At the r²SCAN on r²SCAN+rVV10 geometries level, an N atom (in C9H24HfN3; bonded to 2 C and Hf, and to Si of the surface; N-C 1.50 to 1.51 Å, N-Hf 2.21 Å, N-surface Si 1.96 Å) of the adsorbed product of the step Hf(NEtMe)4 → Hf(NEtMe)3* + NEtMe* on pristine (0001) facet of β-phase Si3N4 (θ = 0.67 nm⁻²) (remark: the surface is metastable, as it has a lower form; the product may have lower forms) shows a net Bader charge of the nitrogen atom in the ground state of -1.43 e, a N Bader charge (core-hole state, incl. hole charge) of -1.29 e and a core-hole-induced increase in the adsorbate's Bader electron count (overestimates CT) of 0.23.
At the r2SCAN level, Ta on the Al site in wurtzite aluminum nitride (P63mc) (in the q = +2 charge state) shows a mean Bader charge on 3 N atoms at 1.9 Å from the defect centre of -2.06 e, a q_Bader(N) for one atom 2.0 Å from the defect center of -2.06 e, a q_Bader(N) for one atom 2.9 Å from the defect center of -2.39 e, a mean Bader charge on 3 Al atoms at 3.1 Å from the defect centre of 2.40 e and a mean Bader charge on 7 Al atoms at 3.2 Å from the defect centre of 2.40 e.
According to r²SCAN on r²SCAN+rVV10 geometries, an N atom (bonded to 2 N) of intact adsorbed benzotriazole on dehydrated a-SiO2 (strained, exposed Si sites, 1.4 free OH nm⁻²) (θ = 0.69 nm⁻²) (remark: one small patch, and a learned potential made the glass; the surface is metastable, as it has a lower form; less sure, as electrons probably drifted into a level that the hole pulls down) has a N Bader charge (core-hole state, incl. hole charge) of -0.33 e and a core-hole-induced increase in the adsorbate's Bader electron count (overestimates CT) of 0.17.
According to r2SCAN, a vacant N site in hexagonal gallium nitride (charge +1, atom: N with 4 Ga at 1.92 to 1.98 Å, 3.2 Å from the defect) (remark: the vacancy's electrons may be shared out unevenly) has a net Bader charge on N in the ground state of -1.60 e and a change in N Bader charge relative to the perfect crystal of 0.01 e.
According to r²SCAN on r²SCAN+rVV10 geometries, an N atom (in C6H18N3Si; bonded to 2 C and Si) of reacted SiH(NMe2)3 (split into C6H18N3Si (on Ru) and H (on Ru)) on adsorbate-free Ru (0001) facet (θ = 0.99 nm⁻²) (remark: other products may be lower) has a net Bader charge of the nitrogen atom in the ground state of -1.54 e.
According to r²SCAN on r²SCAN+rVV10 geometries, an N atom (in C3H3N2; bonded to 2 C, and to 2 Mo of the surface) of reacted imidazole (split into C3H3N2 (on Mo) and H (on Mo)) on O(2×1)/Mo(110) with threefold-hollow adsorption at θ_O = 0.5 (θ = 0.89 nm⁻²) (remark: other products may be lower) has a net Bader charge of the nitrogen atom in the ground state of -1.37 e, a N Bader charge (core-hole state, incl. hole charge) of -1.24 e and a core-hole-induced increase in the adsorbate's Bader electron count (overestimates CT) of 0.67.
According to r²SCAN on r²SCAN+rVV10 geometries, a surface N atom (bonded to H and 2 Hf, and to Hf of the adsorbate; 0.1 Å below the adsorbate-free surface's top heavy atom) beside the adsorbed product of the step N-H* + Hf(NMe2)4 → N-Hf(NMe2)3* + HNMe2 on aminated monoclinic HfO2(001) with 3.8 × 10¹⁴ cm⁻² bridging NH2 and 3.8 × 10¹⁴ cm⁻² bridging OH (θ = 0.95 nm⁻²) (remark: the surface is metastable, as it has a lower form; the product may have lower forms) has a net Bader charge of the nitrogen atom in the ground state of -1.55 e and a N Bader charge (core-hole state, incl. hole charge) of -1.34 e.
According to r²SCAN on r²SCAN+rVV10 geometries, an N atom (bonded to 2 C, and to Si of the surface) of intact adsorbed pyridine on F-terminated Si(100)-(2×1) (one F per dimer atom) (θ = 0.85 nm⁻²) (remark: at best metastable, as a reacted form is lower) has a net Bader charge of the nitrogen atom in the ground state of -1.52 e.
According to r²SCAN on r²SCAN+rVV10 geometries, an N atom (in C9H17N2Zr; bonded to 2 C and Zr, and to Zr of the surface; one of 2 alike) of the adsorbed product of the step O-H* + ZrCp(NMe2)3 → O-Zr(C5H5)(NMe2)2* + HNMe2 on hydroxylated monoclinic ZrO2(-111), with 4.5 bridging OH per nm² (coverage 0.75 per nm²) (remark: the product may have lower forms) has a net Bader charge of the nitrogen atom in the ground state of -1.30 e, a N Bader charge (core-hole state, incl. hole charge) of -1.21 e, a core-hole-induced increase in the adsorbate's Bader electron count (overestimates CT) of 0.22 and a spread of initial-state N 1s binding-energy shifts over like sites (maximum minus minimum) of 0.10 eV.